DFT results

Within DFT-PBEsol, a (1 1 0)-oriented LiScRhSb surface [F4̄3m, no. 216] is found to have a work function of 2.82 eV.
The (0001) surface of O3-NaTiO2 [R-3m] was studied in DFT-r2SCAN, where its work function equals 2.85 eV.
a (0 0 1)-oriented Hf₂TiIr₃Zn₃ surface [Cmcm, no. 63] was studied in DFT-r2SCAN, where its work function equals 4.17 eV.
a (2 0 1)-oriented InBi surface [P4/mmm, no. 123] was studied in DFT-PBEsol, where its work function equals 3.99 eV.
a (1 0 3)-oriented YNi₂Si₂ surface [I4/mmm, no. 139] (no spin) was studied in DFT-r2SCAN, where its work function equals 4.13 eV.
Within DFT-r2SCAN, a (0 0 1)-oriented Ni₄O₅ surface [I4/m, no. 87] is found to have a work function of 5.10 eV.
Within r²SCAN+rVV10, the (100) surface of PtAsSe [P213] is found to have a work function of 5.04 eV.
a (2 0 3̄)-oriented Zr₆Ti₂Re surface [C2/m, no. 12] was studied in DFT-r2SCAN, where its work function equals 3.13 eV.